{"formula": "orthorhombic PbSn3Te3Se", "sg": "Amm2", "xc": "PET-OMAD-S (machine-learned potential)", "average volume per atom [Å^3/atom]": 30.4}
{"formula": "Sc2Pt2In", "sg": "P4/mbm", "xc": "GGA-PBEsol", "density of electronic states g(E) within roughly 0.4 eV on either side of the Fermi level [states/eV per atom]": 0.625}
{"formula": "orthorhombic CaAg2Sn", "sg": "Pmmn", "case": "Hf_Ca defect, 1 of 8 replaced", "xc": "HSE06", "density of electronic states g(E) within roughly 0.4 eV on either side of the Fermi level [states/eV per atom]": 0.229}
{"formula": "orthorhombic SrPb3Te4", "sg": "Cmmm", "case": "La_Sr defect, 1 of 4 replaced", "xc": "rev-vdW-DF2", "calculated widest DOS gap near the Fermi level EF [eV]": 1.084, "calculated energy of the lowest unoccupied state relative to the highest occupied state [eV]": 0.000}
{"formula": "orthorhombic BaSrMgS2Br2", "sg": "Cmcm", "xc": "HSE06", "average distance from Sr to its 14 nearest neighbors [Å]": 3.554}
{"formula": "orthorhombic AgSn2Bi", "sg": "Cmcm", "case": "(001) facet, d_slab = 12.8 Å", "xc": "LDA", "work function Φ [eV]": 4.37}
{"formula": "trigonal Fr4K2I3Cl3", "sg": "P-3m1", "xc": "PET-MAD-S 1.6 (machine-learned potential)", "stiffness matrix element C44 [GPa]": 8.33, "ω_max(Γ) of the simulation cell [cm-1]": 135.0, "mixing energy relative to Fr2KI3 and Fr2KCl3 in the P-3m1 structure [meV per atom]": 11.07, "isotropic Poisson ratio (VRH)": 0.309, "polycrystalline longitudinal sound velocity [km s⁻¹]": 2.171, "transverse wave speed cT in a polycrystalline solid [km s⁻¹]": 1.142}
{"formula": "orthorhombic Ni10Au2InCo3", "sg": "Pmmm", "xc": "GGA-PBEsol", "density of electronic states g(E) within roughly 0.4 eV on either side of the Fermi level [states/eV per atom]": 1.314, "spin polarisation in the vicinity of the Fermi level [%]": -66.26, "Hill shear modulus [GPa]": 82.45, "aggregate Young's modulus Y (VRH) [GPa]": 217.8, "largest local magnetic moment (spin contribution) [Bohr magnetons]": 1.783, "mixing energy relative to Ni5AuIn2 and Ni5AuCo2 in the I4/mmm structure [meV per atom]": 26.41}
{"formula": "tetragonal Zr2TiNbN4", "sg": "P4mm", "case": "C_N defect (next to 4 Nb, 1 Ti and 1 Zr), 1 of 16 replaced", "xc": "PBEsol+DMFT", "maximum PM-phase persistent d-shell moment [Bohr magnetons]": 0.166, "largest instantaneous d-electron local moment [Bohr magnetons]": 1.615}
{"formula": "AgAuSn2", "sg": "Pnnm", "xc": "rMS-RPBEl", "density of electronic states g(E) within roughly 0.4 eV on either side of the Fermi level [states/eV per atom]": 0.344}
{"formula": "trigonal LaMnSbO6", "sg": "P312", "xc": "SevenNet-l3i5 (machine-learned potential)", "stiffness matrix element C44 [GPa]": 47.63, "isotropic Poisson ratio (VRH)": 0.333, "polycrystalline longitudinal sound velocity [km s⁻¹]": 5.921, "transverse wave speed cT in a polycrystalline solid [km s⁻¹]": 2.966, "Debye temperature (elastic) [K]": 414.8}
{"formula": "monoclinic sodium hexafluoroferrate", "sg": "P21/c", "xc": "GGA-PBEsol", "largest local magnetic moment (spin contribution) [Bohr magnetons]": 4.038}
{"formula": "hexagonal BaPtBi", "sg": "P63/mmc", "case": "(11-20) facet, d_slab = 9.4 Å", "xc": "GGA-PBEsol", "E_surf [J/m2]": 0.69}
{"formula": "tetragonal ZrPd5Ga", "sg": "P4/mmm", "case": "V_Pd^{0} defect (12-fold site), simulation box of 28 atoms", "xc": "revTPSS", "density of electronic states g(E) within roughly 0.4 eV on either side of the Fermi level [states/eV per atom]": 0.204}
{"formula": "half-Heusler lithium magnesium nitride", "case": "(110) facet, d_slab = 7.0 Å", "xc": "sX-LDA", "conduction band minimum below the vacuum level [eV]": 2.84}
{"formula": "Cu3Au-type MnPt3", "case": "Sn_Pt defect, 1 of 24 replaced", "xc": "PBEsol+DMFT", "maximum PM-phase persistent d-shell moment [Bohr magnetons]": 3.970, "largest instantaneous d-electron local moment [Bohr magnetons]": 4.074}